tetragonal LaMgBi2 (space group P4/nmm, #129); r²SCAN+rVV10; formation energy per atom -0.75 eV atom⁻¹
triclinic Ra2CrN3 (space group P-1, #2); r²SCAN; formation energy per atom -0.90 eV atom⁻¹
monoclinic MnIn2AlS6 (space group C2/c, #15); r²SCAN; formation energy per atom -0.85 eV atom⁻¹
monoclinic LiLaSiO4 (space group P21/c, #14); r²SCAN; formation energy per atom -3.21 eV atom⁻¹